Simulation summary

Ge5SiN8 in No. 216, -3% isotropic strain within the (001) plane
functional: DFT (PBEsol)
conduction-band effective mass: 0.36 mₑ